First-principles data

Within r²SCAN+rVV10, CuAlTe2 (copper aluminum ditelluride) [Pm, no. 6] is found to have an exfoliation energy (E_exf) of 17.5 meV/Å², a per-atom exfoliation energy of 73 meV atom⁻¹, a single-layer ionization energy (IE) of 4.74 eV and a 1L electron affinity of 3.26 eV.
GaPSe4 [P21/c, no. 14] was studied in r²SCAN+rVV10, where its exfoliation energy (E_exf) equals 16.8 meV/Å², its per-atom exfoliation energy equals 71 meV atom⁻¹, its single-layer ionization energy (IE) equals 5.69 eV, its 1L electron affinity equals 3.83 eV and its vertical distance between the top and bottom atoms of a layer equals 3.69 Å.
Within r²SCAN+rVV10, AuNb2Te4 [P3m1, no. 156] is found to have an exfoliation energy (E_exf) of 26.6 meV/Å², a per-atom exfoliation energy of 47 meV atom⁻¹, an exfoliation energy relative to a lower-energy bulk stacking of 27.5 meV/Å², a monolayer density of states at the Fermi level of 0.49 per eV per atom and a work function difference ΔΦ between the two faces of the monolayer of 0.09 eV.
Within r²SCAN+rVV10, In2S2Se [P-3m1, no. 164] is found to have an exfoliation energy (E_exf) of 16.5 meV/Å², a per-atom exfoliation energy of 42 meV atom⁻¹, an exfoliation energy relative to a lower-energy bulk stacking of 17.5 meV/Å² and a single-layer ionization energy (IE) of 6.91 eV.
Within r²SCAN+rVV10, ZrS2 (zirconium disulfide) [P-3m1, no. 164] is found to have an exfoliation energy (E_exf) of 18.0 meV/Å², a per-atom exfoliation energy of 70 meV atom⁻¹, a single-layer ionization energy (IE) of 6.79 eV and a 1L electron affinity of 5.27 eV.
Within r²SCAN+rVV10, Br2ClY [C2/m, no. 12] is found to have an exfoliation energy (E_exf) of 9.2 meV/Å², a per-atom exfoliation energy of 49 meV atom⁻¹, an exfoliation energy relative to a lower-energy bulk stacking of 9.5 meV/Å² and a single-layer ionization energy (IE) of 7.96 eV.
Nb3SBr4Cl3 [P3m1] was studied in r²SCAN+rVV10, where its exfoliation energy (E_exf) equals 16.6 meV/Å², its per-atom exfoliation energy equals 64 meV atom⁻¹, its work function difference ΔΦ between the two faces of the monolayer equals 0.64 eV, its vertical distance between the top and bottom atoms of a layer equals 3.31 Å and its monolayer strain on release from the crystal equals 0.0 %.
InSeTe [P21/c, no. 14] was studied in r²SCAN+rVV10, where its exfoliation energy (E_exf) equals 19.9 meV/Å², its per-atom exfoliation energy equals 78 meV atom⁻¹ and its single-layer ionization energy (IE) equals 5.52 eV.
Within r²SCAN+rVV10, C12H12O6P2Pb [C2/c, no. 15] is found to have an exfoliation energy (E_exf) of 12.5 meV/Å², a per-atom exfoliation energy of 9 meV atom⁻¹ and a single-layer ionization energy (IE) of 5.79 eV.
Within r²SCAN+rVV10, MnSe3Sn [P21/m, no. 11] is found to have an exfoliation energy (E_exf) of 18.5 meV/Å², a per-atom exfoliation energy of 47 meV atom⁻¹, an exfoliation energy relative to a lower-energy bulk stacking of 19.9 meV/Å², a monolayer density of states at the Fermi level of 0.27 per eV per atom and a monolayer band overlap of 0.41 eV.
Within r²SCAN+rVV10, Mn3PtTe8 [R-3m, no. 166] is found to have an exfoliation energy (E_exf) of 23.0 meV/Å², a per-atom exfoliation energy of 100 meV atom⁻¹, an exfoliation energy relative to a lower-energy bulk stacking of 25.1 meV/Å², a monolayer density of states at the Fermi level of 0.38 per eV per atom and a single-layer work function Φ of 4.83 eV.
Within r²SCAN+rVV10, Cs8O6Pa [R-3, no. 148] is found to have an exfoliation energy (E_exf) of 15.4 meV/Å², a per-atom exfoliation energy of 46 meV atom⁻¹, a monolayer density of states at the Fermi level of 0.25 per eV per atom, a single-layer work function Φ of 2.44 eV and a vertical distance between the top and bottom atoms of a layer of 5.95 Å.
BiCl8Mn2 [P-1, no. 2] was studied in r²SCAN+U+rVV10, where its exfoliation energy (E_exf) equals 9.6 meV/Å², its per-atom exfoliation energy equals 41 meV atom⁻¹ and its exfoliation energy relative to a lower-energy bulk stacking equals 10.5 meV/Å².
MnPd2Te6 [C2/m, no. 12] was studied in r²SCAN+rVV10, where its exfoliation energy (E_exf) equals 25.9 meV/Å², its per-atom exfoliation energy equals 116 meV atom⁻¹, its exfoliation energy relative to a lower-energy bulk stacking equals 32.2 meV/Å², its monolayer density of states at the Fermi level equals 0.31 per eV per atom and its single-layer work function Φ equals 4.69 eV.
BrHfI5Tl2 [I4mm, no. 107] was studied in r²SCAN+rVV10, where its exfoliation energy (E_exf) equals 18.8 meV/Å², its per-atom exfoliation energy equals 134 meV atom⁻¹, its exfoliation energy E_exf with the layer frozen at its bulk geometry equals 25.3 meV/Å², its work function difference ΔΦ between the two faces of the monolayer equals 1.14 eV and its vertical distance between the top and bottom atoms of a layer equals 5.40 Å.
Mn2Te6Ti [C2/m, no. 12] was studied in r²SCAN+rVV10, where its exfoliation energy (E_exf) equals 20.6 meV/Å², its per-atom exfoliation energy equals 86 meV atom⁻¹, its exfoliation energy relative to a lower-energy bulk stacking equals 22.5 meV/Å², its monolayer density of states at the Fermi level equals 0.45 per eV per atom and its single-layer work function Φ equals 4.86 eV.